Calculated properties

| formula | system | functional | remark | result |
|---|---|---|---|---|
| diamond (Fd-3m) with 3.12% of the C atoms replaced by In (5.5×10²¹ cm⁻³) | periodically repeated neutral dopants, lattice constants fixed at the undoped r2SCAN values, no SOC | TASK on r2SCAN geometries | not checked against measurements; its carriers are neither clearly free nor bound; the valence band edge is ill-defined | calculated mean position of the second-lowest impurity band in the band gap with respect to the valence band top 0.53 eV; calculated E − EV at the bottom of the second-lowest in-gap impurity band 0.16 eV; calculated top of the second-lowest impurity-state band lying in the gap relative to the valence band maximum 1.48 eV; band filling of the second-lowest impurity band inside the gap 94 %; share on In of the second-lowest impurity band in the gap 26 %; indium-neighbour weight of the 2nd-lowest impurity band in the gap 37 % |
| Ge_Mg-doped MgZnO2 (Pmc21) at 12.5% site fraction, 2.6×10²¹ Ge/cm³ | atomically ordered alloy, neutral dopants on a regular lattice, r2SCAN cell of the dopant-free crystal, SOC off | TASK on r2SCAN geometries | not checked against measurements; the host is distorted throughout the cell; the valence band edge is ill-defined | calculated mean position of the second-lowest impurity band in the band gap with respect to the valence band top 1.44 eV; calculated E − EV at the bottom of the second-lowest in-gap impurity band 1.16 eV; calculated top of the second-lowest impurity-state band lying in the gap relative to the valence band maximum 1.55 eV; band filling of the second-lowest impurity band inside the gap 100 %; share on Ge of the second-lowest impurity band in the gap 31 %; germanium-neighbour weight of the 2nd-lowest impurity band in the gap 54 % |